First-principles data

| Crystal | Symmetry | Functional | Result |
|---|---|---|---|
| Zn₃CuNi₄ | R3̄m | DFT-r2SCAN | σ_abs/V for a small spherical nanoparticle in water at λ = 400–700 nm 24 μm²/μm³; σ_abs/V for a small spherical nanoparticle in water at λ = 700–1350 nm 5.0 μm²/μm³ |
| Al₃CuNiCoZr₃ | P6̄ | DFT-r2SCAN | average volume per atom 16.0 Å³/atom |
| KPb2F5 | Cmcm | DFT-r2SCAN | calculated VBM–CBM gap 4.20 eV |
| ZrNi2Rh | P4/mmm | DFT-r2SCAN | average Zr Bader charge 1.64 e; average Ni Bader charge -0.38 e; average Rh Bader charge -0.88 e |